| Compound | Case | Method | Remark | Projected weight of the lowest-energy conduction band state on layer 5 from the bottom [%] | Projected weight of the lowest-energy conduction band state on layer 6 from the bottom [%] |
|---|---|---|---|---|---|
| 6-layer WSe2 nanosheet in an AbA-BcB-CaC-AbA-BcB-CaC arrangement | stacking written from the bottom layer up, anion sites capitalized | rev-vdW-DF2 with spin-orbit coupling | not checked against measurements | 2 | 0.00 |